Simulation summary

Task: estimate the r²SCAN+rVV10 result for Zr3Th2Y4O14Cl2F2 (space group No. 164).
Answer: magnetic moment 0.00 μB per atom

Task: estimate the r²SCAN+U result for the lead vanadium oxide PbV2O7 (space group No. 176).
Answer: bulk modulus 28 GPa

Task: estimate the r²SCAN+rVV10 result for a (10-13) slab of strontium calcium fluoride Sr2CaF6 (space group No. 164).
Answer: surface energy σ 0.60 J m⁻²

Q: What does DFT-PBEsol give for La4FeIr5 (space group C2/m)?
A: The atomic volume is 21.0 Å³ per atom.

Task: estimate the r²SCAN+rVV10 result for the copper aluminum selenide CuAlSe2 (space group No. 26).
Answer: E_f -0.72 eV atom⁻¹

Q: What does DFT-HSE06 give for Ba4Ga6O13 (space group I-43m)?
A: The theoretical band-gap energy is 4.00 eV.

Q: What does r²SCAN+U+rVV10 give for Sr4CuO8 (space group No. 9)?
A: The bulk modulus is 64 GPa.

Q: What does DFT-r2SCAN give for Ru5ZnAl6 intermetallic (space group No. 71)?
A: The shear modulus μ is 113 GPa and the Young's modulus of elasticity is 284 GPa.

Q: What does DFT-PBEsol give for WC-type NbN (space group No. 187)?
A: The magnetic moment is 0.00 μB per atom.

Task: estimate the DFT-r2SCAN result for Y7TiIr16O48 (space group P31m).
Answer: E_f -1.63 eV atom⁻¹

Task: estimate the DFT-r2SCAN result for the sodium hafnium tin boride NaHf2SnB3 (space group No. 164).
Answer: mass density 8.43 g cm⁻³, energy above the convex hull of competing phases 76 meV per atom, cohesive energy per atom 5.82 eV atom⁻¹ and total DOS at the Fermi energy 0.17 per eV per atom

Task: estimate the DFT-r2SCAN result for Zn4P6ON12 (space group No. 217).
Answer: mass density 4.06 g cm⁻³, energy above the convex hull of competing phases -15 meV per atom and cohesive energy per atom 4.45 eV atom⁻¹

Q: What does r²SCAN+rVV10, against HSE06's band edges give for P on S's site in LiCd2Zn2AlS6 (space group P1)?
A: The acceptor CTL w.r.t. VBM is 1.15 eV, the energy separation between the deepest defect level and the nearest band edge is 1.15 eV, the peak position of the acceptor luminescence band is 1.80 eV and the classical barrier for nonradiative carrier capture is 2.14 eV.

Q: What does a learned potential, harmonic, on a structure that the potential relaxed and DFT didn't give for the barium yttrium indium oxide Ba3YIn2O4 (space group No. 129)?
A: The MLIP-predicted lowest ω_opt(Γ) (< 0 if imaginary) is -103 cm^-1, the MLIP highest zone-center phonon frequency without the non-analytical correction is 615 cm^-1, the MLIP-predicted frequency of the softest cell-doubling mode (negative for an unstable mode) is -108 cm^-1, the most negative phonon frequency (MLIP, 0 if no imaginary modes) is -108 cm^-1 and the maximum phonon frequency (machine-learning potential) is 706 cm^-1.

Q: What does the study of a magnetic slab (r²SCAN) give for the manganese cobalt arsenide MnCo2As (space group No. 225) (face: (1 1 0))?
A: The surface enhancement of the magnetic moment of the most magnetic element is 0.36 μB.

Task: estimate the DFT-r2SCAN result for the (111) surface of HfPt5Si (space group P4/mmm).
Answer: work function Φ 4.89 eV

Q: What does DFT-r2SCAN give for the barium copper telluride BaCu2Te2 (space group No. 62)?
A: The mass density is 6.67 g cm⁻³, the energy above the convex hull of competing phases is 28 meV per atom and the cohesive energy per atom is 3.74 eV atom⁻¹.

Task: estimate the DFT-r2SCAN result for BaPd3Al2 intermetallic (space group No. 191).
Answer: bulk modulus 98 GPa

Task: estimate the DFT (LDA) result for rock-salt BaO (space group Fm-3m).
Answer: magnetic moment 0.00 μB per atom

Q: What does DFT-r2SCAN give for Zn2LiBO4 (space group No. 82)?
A: The E_f is -2.05 eV atom⁻¹.

Q: What does r²SCAN+rVV10 give for the manganese tin oxide MnSn3O8 (space group No. 47)?
A: The atomic volume is 11.3 Å³ per atom.

Task: estimate the vdW-DF-cx result for GaCsSi3P4 (space group No. 11).
Answer: E_f -0.34 eV atom⁻¹

Q: What does DFT-HSE06 give for the niobium gallium silicide NbGaSi (space group No. 43)?
A: The theoretical band-gap energy is 0.00 eV.

Task: estimate the DFT-r2SCAN result for the sodium yttrium copper selenide NaY2CuSe4 (space group No. 63).
Answer: E_f -1.71 eV atom⁻¹